Computed values

(100) A15 Cr₃Ge surface, outermost layer half a layer of Cr, subsurface Cr₂Ge by DFT-r2SCAN → moment within spheres of topmost atoms (Cr) 3.49 μB
Ta₁₋ₓCrₓ (x = 0.5) (No. 229), random mixed crystal by DFT-r2SCAN → formation energy 0.18 eV per atom
(011) orthorhombic Co₃Ga₂Ge₂ surface (No. 71), outermost layer Ga, subsurface Co by DFT-r2SCAN → tensile surface stress averaged over directions 3.1 N/m
xenotime YPO4 (I41/amd), Zr on Y's site, in the growth that favours it most by r2SCAN with HSE06 band edges → formation energy with Fermi level in mid gap 0.33 eV
BN (P63/mmc), H migration by the interstitial mechanism, hexagonal, charge -1 by DFT-HSE06 → migration barrier (within the (0 0 1) plane) 0.39 eV
Fr2BeH4 (Pnma) by DFT-r2SCAN → nearest neighbours (Be–H) 1.47 Å, nearest neighbours (Fr–H) 3.10 Å
α-CaF₂, (Fᵢ + O_F) complex by DFT-HSE06 → binding energy (positive if they attract) (Fermi level at mid-gap) -0.34 eV, binding energy (positive if they attract) (between neutral defects) 2.10 eV
GaSb, Mgᵢ diffusion, q = +2 by RPA+ on HSE06's orbitals → migration barrier (in all three dimensions) 0.63 eV
(112̄0) rhombohedral Ca₃BiO₆ surface (No. 148), outermost layer O, subsurface O and, on the other side, outermost layer O, subsurface Ca, O and Ca by DFT-r2SCAN → mean surface energy 0.77 J/m², mean tensile surface stress averaged over directions 0.1 N/m
cubic ordered In₀.₈₇₅Ga₀.₁₂₅P (No. 216), Mg_Ga center by r2SCAN+rVV10 with HSE06 band edges → transition level above valence band (0/-1) 0.05 eV, transition level below conduction band (0/-1) 1.36 eV
monoclinic BeSiAsP (No. 9) by DFT-r2SCAN → volume 17.8 Å³ per atom
rhombohedral Cu₆Zn₃As₄S₁₂ (No. 146), Co_Zn center by r2SCAN with HSE06 band edges (remark: further charges may be stable) → transition level above valence band (0/-1) 0.98 eV, transition level below conduction band (0/-1) 0.66 eV
orthorhombic La₃Pd₄Ge₄ (No. 71), V_Ge× center, Wyckoff position 4i (0, 0, 0.45), Ge-rich limit by DFT-r2SCAN → unrelaxed formation energy 2.35 eV, change of net moment 0.0 μB
(010) orthorhombic Sr₄FeSbO₈ surface (No. 65), outermost layer 2 O, subsurface 2 Sr by r2SCAN+U → moment within spheres of topmost atoms (Fe) 3.95 μB
(100) monoclinic NaFeMo₂O₈ surface (No. 15), outermost layer O, subsurface MoO and O by r2SCAN+U → computed gap at face 2.08 eV
(121̄) monoclinic BaMn(PO₄)F₂ surface (No. 14), outermost layer F, subsurface F (out of OF), O, 2 Mn and O, from the bulk band edges by r2SCAN+U → electron affinity 5.06 eV
CuNiSbS3 (P212121), Cu on Ni's site, in the growth that favours it most by r2SCAN with HSE06 band edges (remark: further charges may be stable) → formation energy with Fermi level at valence band top (charge 0) 0.41 eV, formation energy with Fermi level at valence band top (charge -1) 1.41 eV
triclinic RbH₂I₃O₉ (No. 1), Cl_O center, crystallographic site 1a located at 0.0, 0.58, 0.06 by r2SCAN with HSE06 band edges → zero phonon line (hole capture at charge 0) 2.55 eV, relaxation energy (hole capture at charge 0) 1.42 eV, mean phonon energy (hole capture at charge 0) 43 meV, lower bound on the Huang Rhys factor (hole capture at charge 0) 32.9, classical barrier to nonradiative capture (hole capture at charge 0) 0.22 eV, emission peak if radiative (hole capture at charge 0) 1.13 eV
AgBiF4 (P4/mmm), (101) surface, ending in F over F and AgBi, from the bulk band edges by DFT-HSE06 → ionization potential 7.59 eV
perovskite SrBiO₃, V_O center, crystallographic site 4e, x/a = 0.23, y/b = 0.69, z/c = 0.45 by r2SCAN with HSE06 band edges (remark: further charges may be stable) → transition level above valence band (+2/0) 0.56 eV, transition level below conduction band (+2/0) 0.64 eV, transition level above valence band (0/-2) 1.15 eV, transition level below conduction band (0/-2) 0.04 eV
(110) tetragonal CoF₂ surface (No. 136), outermost layer F, subsurface Co₂F₂ by r2SCAN+U → moment within spheres of topmost atoms (Co) 2.60 μB
Co3Ni4 (I4/mmm), (101) surface, ending in Ni over Co, Ni, Co, Ni and Co by DFT-r2SCAN → tensile surface stress averaged over directions 1.5 N/m
rock salt SrTe, Schottky defect by RPA+ on r2SCAN's orbitals (remark: not checked against measurements) → formation energy (far apart and fully charged) 5.12 eV
orthorhombic Sr₂LaGaO₅ (No. 69), vanadium-on-gallium substitution by r2SCAN with HSE06 band edges → zero phonon line (electron capture at charge +2) 2.56 eV, relaxation energy (electron capture at charge +2) 1.14 eV, mean phonon energy (electron capture at charge +2) 81 meV, lower bound on the Huang Rhys factor (electron capture at charge +2) 14.0, classical barrier to nonradiative capture (electron capture at charge +2) 0.45 eV, emission peak if radiative (electron capture at charge +2) 1.42 eV
(100) orthorhombic YNiC₂ surface (No. 38), outermost layer half a layer of Y, subsurface NiC₂ by DFT-r2SCAN → surface energy 1.98 J/m²
Cu2CdSnTe4 (I-42m), Cu on Sn's site by r2SCAN+rVV10 with HSE06 band edges → unpaired electrons (charge 0) 1, unpaired electrons (charge -1) 0.00, unpaired electrons (charge -2) 1
ScSe2 (C2/m), Cl on Se's site, site 4i at 0.19 0 0.72, in the growth that favours it most by r2SCAN with HSE06 band edges → formation energy with Fermi level at valence band top (charge +1) 0.40 eV, formation energy with Fermi level at valence band top (charge 0) 1.27 eV
(101̄0) h-ZrRuP surface, outermost layer Zr, subsurface P by DFT-r2SCAN → tensile surface stress averaged over directions 3.2 N/m
(011) orthorhombic LaZn₂ surface (No. 74), outermost layer La, subsurface Zn by DFT-r2SCAN → outer atoms move out from slab middle (La) -0.01 Å
(100) cubic YPd₃S₄ surface (No. 223), outermost layer half a layer of YPd₂, subsurface PdS₄ by DFT-r2SCAN → surface energy 0.91 J/m²
monoclinic Sn(SeO₃)₂ (No. 14), Cl_O center, crystallographic site 4e, x/a = 0.08, y/b = 0.06, z/c = 0.74 by r2SCAN with HSE06 band edges → transition level above valence band (+1/0) 2.58 eV, transition level below conduction band (+1/0) 2.37 eV, transition level above valence band (0/-1) 3.58 eV, transition level below conduction band (0/-1) 1.38 eV
triclinic Li₄WO₅ (No. 2), V_Li center, Wyckoff 1f, x = 0.5, y = 0, z = 0.5 by DFT-HSE06 (remark: further charges may be stable) → transition level above valence band (+1/-1) 1.00 eV, transition level below conduction band (+1/-1) 4.06 eV